Computed values

trigonal Hg₂ZnS₂Se (P3m1), -3% [1-100] uniaxial strain by DFT-PBE -> minimum optical phonon frequency ω_min at the Γ point (imaginary modes negative) 22.02 cm⁻¹
hexagonal La₂ScAlO₆ (P-6m2) by MACE-MPA-0 (machine-learned potential) -> minimum optical phonon frequency ω_min at the Γ point (imaginary modes negative) -162.6 cm⁻¹
Cd3BiO8 (R-3m) by MACE-MPA-0 (machine-learned potential) -> minimum optical phonon frequency ω_min at the Γ point (imaginary modes negative) 35.58 cm⁻¹
orthorhombic ordered Ta₀.₅Nb₀.₅As (Imm2), biaxial ε∥ = +1%, (001) plane by DFT (r2SCAN) -> minimum optical phonon frequency ω_min at the Γ point (imaginary modes negative) 129.7 cm⁻¹